[DFT (r2SCAN)] amorphous InGaZnO4 quenched at 270 K/ps, Ga atom (bonded to 4 O; 3.13 Å from the defect) at interstitial H (charge -1; as H on metal; nearest metals In at 1.9 Å, In at 1.9 Å, Zn at 2.9 Å, Ga at 3.1 Å and Zn at 3.7 Å) (remark: such values missed their lab check; a learned potential made the glass; usually not the lowest form at this charge): quadrupole interaction constant C_Q of the ⁷¹Ga nucleus = -21.3 MHz, EFG tensor asymmetry = 0.80
[r²SCAN ΔSCF on r²SCAN+rVV10 geometries] (101) face of alpha-cristobalite (SiO2) bearing 4.9 silicon-bonded CH3 groups per square nanometer, C atom (in C5H8O2; bonded to O and 2 C, and to C of the surface) of reacted acetylacetone (enol) (turned into C6H11O2 (with CH3 from the slab, on Si)), surface coverage 0.61 nm⁻² (remark: not checked against measurements; other products may be lower): C 1s core-level shift relative to C bonded to O and 2 C in gas-phase Hacac (heavy-atom neighbors at 1.31, 1.38 and 1.49 Å) = -1.22 eV, initial-state part of the C 1s shift (relative to C bonded to O and 2 C in gaseous Hacac, 1.31, 1.38 and 1.49 Å from its heavy neighbours) = -0.52 eV, final-state (screening) part of the C 1s shift (relative to C bonded to O and 2 C in gaseous Hacac, 1.31, 1.38 and 1.49 Å from its heavy neighbours) = -0.70 eV